Computed values

With r2SCAN, we obtain for CaSc₂S₄ [Pnma] a density of 2.95 g/cm³, an energy above competing phases of -4 meV/atom and a cohesive energy of 5.41 eV/atom.
Calculations on Sb₄Te₂S [R3̄m] with r²SCAN+rVV10 yield a density of 6.04 g/cm³, an energy above competing phases of 15 meV/atom, a cohesive energy of 2.88 eV/atom and a states at Fermi level of 0.01 per eV per atom.
With r2SCAN, we obtain for Ni₃Sn₄ [C2/m] a density of 8.71 g/cm³, an energy above competing phases of 7 meV/atom, a cohesive energy of 4.03 eV/atom and a states at Fermi level of 0.39 per eV per atom. Measurements on Ni3Sn4 (C2/m) find a density of 8.65 g/cm³ (298 K).
Calculations on LiY₃Te₄ [R3̄m] with r²SCAN+rVV10 yield a density of 5.69 g/cm³, an energy above competing phases of 23 meV/atom, a cohesive energy of 4.62 eV/atom and a states at Fermi level of 0.37 per eV per atom.
With r2SCAN, we obtain for Zn₄BeS₅ [I4̄] a density of 3.87 g/cm³, an energy above competing phases of 9 meV/atom and a cohesive energy of 3.45 eV/atom.
With r2SCAN, we obtain for CaTiAs2 [R-3m] a density of 4.67 g/cm³, an energy above competing phases of -10 meV/atom, a cohesive energy of 4.31 eV/atom and a states at Fermi level of 0.20 per eV per atom.
Calculations on Hf₂TiN [Immm] with r2SCAN yield a density of 10.72 g/cm³, an energy above competing phases of 60 meV/atom, a cohesive energy of 6.57 eV/atom and a states at Fermi level of 0.45 per eV per atom.
With r2SCAN, we obtain for K₂C₂O₄ [Pbam] a density of 2.43 g/cm³, an energy above competing phases of 33 meV/atom and a cohesive energy of 5.22 eV/atom.
Calculations on CuGaI₄ [P4̄2c] with r²SCAN+rVV10 yield a density of 5.05 g/cm³, an energy above competing phases of -26 meV/atom and a cohesive energy of 2.62 eV/atom.
Calculations on Zr2InC MAX phase [P63/mmc] with r2SCAN yield a density of 6.98 g/cm³, an energy above competing phases of -36 meV/atom, a cohesive energy of 6.18 eV/atom and a states at Fermi level of 0.26 per eV per atom. Measurements on Zr2InC (P63/mmc) find a density of 7.1 g/cm³.
Calculations on Li₃SbO₄ [I4̄3m] with r2SCAN yield a density of 4.56 g/cm³, an energy above competing phases of 40 meV/atom and a cohesive energy of 4.31 eV/atom.
With r²SCAN+rVV10, we obtain for BeAu₂SiTe₄ [I4̄] a density of 7.23 g/cm³, an energy above competing phases of 83 meV/atom and a cohesive energy of 3.39 eV/atom.
Calculations on Rb₃YF₆ [Fm3̄m] with r²SCAN+rVV10 yield a density of 3.56 g/cm³, an energy above competing phases of 84 meV/atom and a cohesive energy of 4.75 eV/atom.
With r2SCAN, we obtain for Ba₂CaC₆O₆N₆ [R3̄] a density of 3.63 g/cm³, an energy above competing phases of -16 meV/atom and a cohesive energy of 6.03 eV/atom.
Calculations on Ta₁₁W₅ [Pm] with r²SCAN+rVV10 yield a density of 17.64 g/cm³, an energy above competing phases of 31 meV/atom, a cohesive energy of 8.40 eV/atom and a states at Fermi level of 0.95 per eV per atom.
Calculations on Er2Ti2O5S2 [I4/mmm] with r2SCAN yield a density of 5.96 g/cm³ and an energy above competing phases of -18 meV/atom.
With r2SCAN, we obtain for In₃Se₂S₂ [C2/m] a density of 5.60 g/cm³, an energy above competing phases of 54 meV/atom, a cohesive energy of 3.27 eV/atom and a states at Fermi level of 0.17 per eV per atom.
With r²SCAN+rVV10, we obtain for Ca₂PbSnTe₄ [P4/mmm] a density of 5.83 g/cm³, an energy above competing phases of 9 meV/atom and a cohesive energy of 3.77 eV/atom.
Calculations on Ca₃Au₂Bi₂ [Cmmm] with r²SCAN+rVV10 yield a density of 8.39 g/cm³, an energy above competing phases of 31 meV/atom, a cohesive energy of 3.62 eV/atom and a states at Fermi level of 0.30 per eV per atom.
With r²SCAN+U, we obtain for Mg30FeNbO32 [P4/mmm] a density of 3.82 g/cm³ and an energy above competing phases of 70 meV/atom.
Calculations on Na₃Co₃MnO₈ [R3̄m] with r²SCAN+U yield a density of 4.75 g/cm³ and an energy above competing phases of 8 meV/atom.
With r²SCAN+rVV10, we obtain for DyCl₃ [C2/m] a density of 3.75 g/cm³ and an energy above competing phases of 37 meV/atom. Experiment gives it a density of 3.67 g/cm³ (273 K).
Calculations on Bi₂(SeO₃)₃ [P2₁/c] with r2SCAN yield a density of 6.07 g/cm³, an energy above competing phases of -50 meV/atom and a cohesive energy of 3.75 eV/atom.
Calculations on CsTlO₂ [P6₃/mmc] with r2SCAN yield a density of 8.40 g/cm³, an energy above competing phases of 21 meV/atom and a cohesive energy of 3.17 eV/atom.